Calculated properties

Calculations on the band of the bend of OH bonded to Hf and Si (mixed with the bend of OH bonded to Si; motion of the slab's own bonds; the higher in wavenumber of 2 such; 2 modes per cell) at the reacting site before the step Hf-O-H* + SiCl4 → Hf-O-SiCl3* + HCl (earlier: HfCl4 binds at O-H and loses Cl as HCl, then H2O replaces the grafted group's Cl with OH, releasing HCl (three times)) on α-cristobalite SiO2(101) with 4.9 single silanols per nm² (1.6 nm² cell) with rev-vdW-DF2 (remark: not checked against measurements) yield an absolute IR intensity A per cell (E-field perpendicular to the surface) of 16 km/mol.
Calculations on the Al-terminated RuAl(100) slab with one O atom substituted for Al in its uppermost atomic plane (structural relaxation displaces oxygen from the site) with r2SCAN+rVV10 on rescaled rev-vdW-DF2 geometries (remark: the same calculation in rev-vdW-DF2 missed its lab check on pure metals; metastable, as the impurity lies lower away from the site) yield an E_f(O_Al) referenced to H2O(g) − H2(g) and solid Al of 2.47 eV and a segregation energy ΔE_seg referenced to a like site 5.8 Å beneath the surface (negative values favour this site) of -2.50 eV.
With r2SCAN, we obtain for B at the Rh/TiN coincidence phase boundary with (111) planes facing each other and Ti-terminated TiN (solute coverage 1 atom per 1.00 nm², 16:13 coincidence cell, 13.9° rotation, TiN strained -0.4% and -0.4%) (remark: not checked against measurements; an idealized interface, with no sites tried inside the TiN) a lowest segregation energy, referenced to an interstitial site in bulk Rh (negative values favour segregation) of -0.28 eV.
With r2SCAN, we obtain for substitutional Cl on the Cu site at the (111) extrinsic stacking fault in copper [Fm-3m, #225] (remark: not checked against measurements) a ΔE_seg (site adjacent to the fault plane, nearest position, negative = segregation favored) of -0.147 eV.
Calculations on the elementary step BHN(CH3)2* + * → N(CH3)2* + BH* on W(110) with non-spin-polarized r2SCAN+rVV10//rev-vdW-DF2 in VASP (remark: the same calculation in rev-vdW-DF2 missed its lab check; these minima needn't be the lowest) yield a forward activation energy from the local minimum immediately preceding the transition state of 1.059 eV and a reverse activation energy relative to the adjacent product-side local minimum of 1.029 eV.
Calculations on the gas-phase reaction Ti(MeCp)(OiPr)3 → Ti(MeCp)H(OiPr)2 + Me2CO with PBE0-D3(BJ) (remark: not checked against measurements) yield an enthalpy of reaction at 298 K of 183.4 kJ mol⁻¹ and a ΔrS(298 K, 1 bar) of 186 J/(mol K).
With DD-PBE0, we obtain for an O vacancy holding two H in amorphous In-Zn oxide (In:Zn = 2:1) (mean over sites) (remark: a learned potential made the glass; not checked against measurements) an E_c − ε(2+/0) of -0.76 eV and a +2/0 defect level depth below the conduction band edge (positive = below E_C), after any hop to a lower-energy site in each charge state of -0.70 eV.
With r2SCAN, we obtain for an O atom (bonded to 2 In, 1 Ga and 1 Zn; to 1 In, 1 Ga and 2 Zn without the defect; 2.00 Å from the defect) at an O vacancy holding one H (charge +1; as H on metal; the missing O was bonded to 1 In and 2 Zn; nearest metals Zn at 1.8 Å, In at 2.2 Å, Zn at 2.3 Å, In at 2.8 Å and Ga at 3.1 Å) in a-InGaZnO4 cooled at a rate of 270 × 10¹² K/s (remark: such values missed their lab check; a learned potential made the glass; includes a lasting rearrangement of the glass) a NQCC C_Q for ¹⁷O of -2.44 MHz and an EFG tensor asymmetry of 0.21.